Computed values

| Compound | Symmetry | Functional | Result |
|---|---|---|---|
| Sc2Pt9Ga | P4/mmm, no. 123 | r2SCAN meta-GGA | unscreened Drude plasma energy 4.07 eV; minimum Drude plasma frequency over polarization directions 3.72 eV; lowest volume plasmon energy Ep 21.09 eV; solar energy absorption of an opaque layer 41 %; light transmittance τv of a 10 nm layer 12 %; hyperbolic bandwidth 0.00 eV |
| Ba2FeO4 | I4/mmm | r2SCAN+U | unscreened Drude plasma energy 2.13 eV; minimum Drude plasma frequency over polarization directions 0.32 eV; lowest volume plasmon energy Ep 1.23 eV; interband transition threshold 0.37 eV; width of the transparent region above the plasmon frequency 0.43 eV; solar energy absorption of an opaque layer 74 % |
| Y6PTe5 | C2/m | r2SCAN+rVV10 | unscreened Drude plasma energy 2.37 eV; minimum Drude plasma frequency over polarization directions 2.20 eV; lowest volume plasmon energy Ep 16.06 eV; solar energy absorption of an opaque layer 58 %; light transmittance τv of a 10 nm layer 66 %; hyperbolic bandwidth 0.00 eV |
| HfTiSbP | P63mc | r2SCAN meta-GGA | unscreened Drude plasma energy 2.34 eV; minimum Drude plasma frequency over polarization directions 2.19 eV; lowest volume plasmon energy Ep 18.91 eV; solar energy absorption of an opaque layer 48 %; light transmittance τv of a 10 nm layer 27 %; hyperbolic bandwidth 0.00 eV |